Calculated properties

| Crystal | Space group | Case | Method | Remark | Result |
|---|---|---|---|---|---|
| Ag₂BiGaSe₄ | No. 12 | - | r²SCAN | - | formation energy from the elements -0.31 eV atom⁻¹ |
| PtCo₃Ni | No. 160 | - | HSE | doubtful: the cell isn't fully relaxed | magnetization M 1.44 μ_B/atom |
| Mn₄VFeTi₂N₂ | No. 139 | - | PET-OMat-S (machine-learned potential) | without LO-TO splitting | highest phonon wavenumber at q = 0 (without LO–TO splitting) 676 cm-1 |
| FeCo3B2 | Fmm2 | - | r²SCAN | - | magnetization M 1.09 μ_B/atom |
| MgZrPd₂ | No. 65 | - | r2SCAN-L | doubtful: it includes the strain energy of another functional's geometry | relative energy vs. P4/mmm ordering 10.16 meV atom⁻¹ |
| Mg₂CuGaSe₄ | No. 82 | at 2 GPa | HSE | - | change in cell volume -3.253 % |
| LuTaSe₄ | No. 13 | +3.6% shear strain between [001] and [010] | HSE | - | electron effective mass 1.14 m0 |
| CuPdCo₂O₄ | No. 10 | - | r²SCAN | doubtful: two programs disagree under PBEsol | optical extinction coefficient at a wavelength of 193 nm 1.572 |